Calculated properties

Q: What does DD-r2SCAN give for B incorporated on the Be sublattice neighboring a vacancy on the Be sublattice in wurtzite BeO (lowest formation energy configuration for each q) (remark: not checked against measurements)?
A: The lowest principal value of the elastic dipole (positive if it expands the crystal) (charge 0) is -3.5 eV, the middle principal value of the elastic dipole (positive if it expands the crystal) (charge 0) is 1.5 eV and the highest principal value of the elastic dipole (positive if it expands the crystal) (charge 0) is 1.9 eV.